1. hexagonal Ga2S3: r2SCAN average on-site force constant of Ga 183 N/m, average on-site force constant of S 154 N/m
2. Al2Sc6O (Fm-3m, no. 225): r2SCAN average on-site force constant of Sc 95 N/m, average on-site force constant of Al 82 N/m, average on-site force constant of O 137 N/m
3. HfZnBa2S5 (Cmc21, no. 36): r2SCAN+rVV10 average on-site force constant of Ba 85 N/m, average on-site force constant of Zn 105 N/m, average on-site force constant of Hf 157 N/m, average on-site force constant of S 111 N/m
4. melilite-type MgEu2Si2O7: r2SCAN average on-site force constant of Eu 107 N/m, average on-site force constant of Mg 231 N/m, average on-site force constant of Si 740 N/m, average on-site force constant of O 289 N/m
5. CuPS3 (P42/mnm, no. 136): r2SCAN average on-site force constant of Cu 68 N/m, average on-site force constant of P 332 N/m, average on-site force constant of S 165 N/m
6. RhScLa2O6 (P21/c, no. 14): r2SCAN average on-site force constant of La 171 N/m, average on-site force constant of Sc 277 N/m, average on-site force constant of Rh 476 N/m, average on-site force constant of O 173 N/m
7. CoGeTe3 (R-3): r2SCAN+rVV10 average on-site force constant of Co 167 N/m, average on-site force constant of Ge 179 N/m, average on-site force constant of Te 121 N/m
8. SrGa2Si2O8 (C2/c): r2SCAN average on-site force constant of Sr 89 N/m, average on-site force constant of Ga 411 N/m, average on-site force constant of Si 754 N/m, average on-site force constant of O 328 N/m